Calculated properties

| Compound | Space group | Case | Method | Remark | Result | lab value |
|---|---|---|---|---|---|---|
| trigonal Ga2ZrSe4 | P3m1 | (0001) face | r2SCAN | - | surface formation energy 0.03 J m-2 | - |
| triclinic (C3AsN3BrF7)(C3AsN3F8)3 | P1 | - | HSE06+D3 | - | heat of formation -1.25 eV per atom | - |
| orthorhombic SrLa2Rh4As4 | Pmmm | - | r2SCAN | - | mean atomic volume 20.5 A^3/atom | - |
| tetragonal Rb2NpO4 | I4/mmm | - | r2SCAN | - | maximum local moment m_max 0.94 μB; saturation magnetization 0.00 T; energy gain of the FM state over the most stable alternative spin configuration -13 meV per magnetic atom | - |
| tetragonal Li2CdSnTe4 | I-42m | neutral Cd monovacancy, Cd-rich | r2SCAN+rVV10 | - | E_form 2.72 eV | - |
| tetragonal LaRuGe | P4/nmm | (001) face | r2SCAN | on (001), C next to La, H to Ge and La | ΔE‡_diss from CH4(g) (r²SCAN) 1.3 eV; r²SCAN barrier height ΔE‡ for dissociating adsorbed CH4 1.41 eV; E_TS for CH4 dissociation in r2SCAN 1.30 eV | - |
| tetragonal MgHg4S5 | I-4m2 | - | HSE06 with spin-orbit coupling where it matters, averaged at 300 K, over all directions | - | average hole effective mass (HSE06) 1.14 mₑ | - |
| tetragonal Be4ThO6 | I-42m | - | r2SCAN | - | heat of formation -3.13 eV per atom | - |
| tetragonal BeHfTe | P4/nmm | - | r2SCAN | - | net spin moment 0.00 μ_B/atom | - |
| SiC | P42/mnm | - | HSE06 | - | computed E_gap 2.95 eV | SiC (6H, P63mc): band gap = 3.05 eV |
| tetragonal NbMoC | P4/nmm | - | r2SCAN | - | net spin moment 0.00 μ_B/atom | - |
| hexagonal Pt2B | P63/mmc | (10-11) face | r2SCAN | - | surface formation energy 1.26 J m-2 | - |
| tetragonal NaLi2Mg6Ga3Te12 | I-42m | - | r2SCAN+rVV10 | - | net spin moment 0.00 μ_B/atom | - |
| Na26InNb7O32 | P1 | - | r2SCAN | - | net spin moment 0.00 μ_B/atom | - |
| triclinic CrTe7O16 | P1 | - | HSE06 | - | computed minimum direct band gap 2.93 eV; computed band gap in the presence of spin-orbit coupling 2.76 eV | - |
| hexagonal KBaScSiO5 | P63/mmc | - | r2SCAN | - | computed minimum direct band gap 2.93 eV | - |